First-principles data

Formula & Functional & Result \\
\hline
hexagonal MoS$_2$(0001) covered by HfS$_2$(0001) & r2SCAN+rVV10 & work of separation 0.28 J/m²; shortest distance across 3.44 Å; interface dipole 0.02 eV \\
vertical WTeSe/WS$_2$ heterostructure of monolayers & r2SCAN+rVV10 & binding energy 17.75 meV/Å²; spacing 3.474 Å; interface dipole -0.008 eV \\